At the PBEsol on HSE06 geometries level, the H-As pair (H_{i}–As_{Si}) in alpha-quartz SiO2 (charge +1, spin 1/2, about C1 symmetry, nucleus: O with 1 H at 0.99 Å, 1 Si at 1.68 Å and 1 As at 2.20 Å, 2.2 Å from the atom with the most spin) (remark: this charge is never the stable one) shows a Fermi contact hyperfine coupling a_iso of ¹⁷O of -148 MHz, an anisotropic ¹⁷O hyperfine coupling constant b (A∥ = a + 2b) of -29.4 MHz, a ¹⁷O quadrupole coupling constant of 6.00 MHz and an integrated spin magnetization in the atom's Voronoi volume of 0.177 electrons.
At the HSE06 hybrid DFT level, a Fe atom occupying a Hf lattice site (FeHf) in monoclinic HfO2 in P21/c (charge -1, spin 5/2, about C1 symmetry, nucleus: O with 3 Hf at 2.13 to 2.24 Å and 1 Fe at 2.17 Å, 2.17 Å from the atom with the most spin) shows a Fermi contact hyperfine coupling a_iso of ¹⁷O of -8.43 MHz, an anisotropic ¹⁷O hyperfine coupling constant b (A∥ = a + 2b) of -2.16 MHz, a ¹⁷O quadrupole coupling constant of -1.17 MHz, an EFG asymmetry parameter η of 0.48, an integrated spin magnetization in the atom's Voronoi volume of 0.070 electrons and a s-orbital spin population in the atom's PAW sphere of 0.005 electrons.